Calculated properties

tetragonal Fr2PIBr4 [I4mm, no. 107]; r²SCAN; hole mass (harmonic mean over directions) 2.614 m_e; highest zone-centre vibration of the computed cell 328.7 cm⁻¹; energy of mixing from Fr2PBr5 and Fr2PI5 in the I4mm structure 6.691 meV/atom
ZrGeSb [P4/nmm], +2% uniaxial strain along [001]; PBEsol (remark: without LO-TO splitting); highest zone-center phonon 212 cm-1